{"compound": "V₂SiSe₅", "space_group": "#11", "method": "DFT (r2SCAN)", "computed energy gap [eV]": 0.43}